First-principles data

compound & space group & method & reflectance (450 nm) [%] & reflectance (550 nm) [%] & reflectance (633 nm) [%] & reflectance (650 nm) [%] \\
\hline
intermetallic YMg$_{5}$Ni & Cmcm & r²SCAN & 71 & 72 & 70 & 70 \\
ordered Mg$_{2}$RhSn$_{0.5}$Ge$_{0.5}$ & P$\bar{6}$m2 & r²SCAN & 44 & 53 & 56 & 56 \\
intermetallic TiMo & Cmmm & r²SCAN & 55 & 60 & 63 & 63 \\
neodymium manganese silicide (NdMn$_{2}$Si$_{2}$) & I4/mmm & r²SCAN & 47 & 51 & 45 & 45 \\
strontium cobalt ruthenium silicide (Sr$_{2}$CoRu$_{3}$Si$_{4}$) & P$\bar{4}$m2 & r²SCAN & 40 & 42 & 39 & 40 \\
GdNi7O12 & Im-3 & r2SCAN+U & 30 & 24 & 31 & 32 \\
Mg2GaAs & R-3m & r²SCAN & 43 & 36 & 34 & 34 \\
V$_{6}$BC$_{3}$ & P2$_{1}$/m & r²SCAN & 51 & 55 & 57 & 57 \\
Ag5Zn2Al2 & P-1 & r²SCAN & 66 & 68 & 69 & 69 \\
calcium magnesium gold silicide (Ca$_{2}$MgAu$_{4}$Si$_{3}$) & P$\bar{4}$m2 & r²SCAN & 45 & 49 & 50 & 51 \\
intermetallic Zr$_{3}$AuAl$_{3}$ & Cmcm & r²SCAN & 44 & 46 & 49 & 50 \\
scandium tantalum carbide (ScTa$_{3}$C$_{4}$) & Cmmm & r²SCAN & 36 & 29 & 31 & 33 \\
strontium gold zinc germanide (Sr$_{2}$Au$_{3}$ZnGe$_{4}$) & P$\bar{4}$m2 & r²SCAN & 47 & 44 & 47 & 48 \\
intermetallic La$_{2}$Pd$_{9}$Sn$_{4}$ & P$\bar{3}$m1 & r²SCAN & 38 & 44 & 60 & 62 \\
Sc3RuIn3Si2 & P-62m & r²SCAN & 51 & 51 & 46 & 46 \\
La2Zn5Al & Cmcm & r²SCAN & 58 & 58 & 56 & 56 \\
In$_{2}$Y$_{6}$CO & Fm$\bar{3}$m & r²SCAN & 52 & 50 & 54 & 53 \\
ZrTiAu4 & P4/mmm & r²SCAN & 45 & 51 & 50 & 51 \\
intermetallic ZrAu$_{2}$Zn$_{2}$ & Cmcm & r²SCAN & 48 & 54 & 54 & 53 \\
hafnium niobium tin boride (HfNbSnB) & P$\bar{3}$m1 & r²SCAN & 50 & 47 & 49 & 49 \\
AgAl2 & Pmmn & r²SCAN & 78 & 76 & 80 & 81 \\
intermetallic Zr$_{4}$RhCu & I422 & r²SCAN & 55 & 60 & 62 & 62 \\
intermetallic HfAgGa & P$\bar{6}$m2 & r²SCAN & 46 & 51 & 54 & 53 \\
TiTaCo2 & P4/mmm & r²SCAN & 50 & 48 & 48 & 48 \\